At the HSEsol level, Sn4As7N (R3, no. 146) shows a volume of 21.6 Å³/atom.

According to BEEF-vdW, Li2Ga2S3Se (R3m, no. 160) has a volume of 21.4 Å³/atom.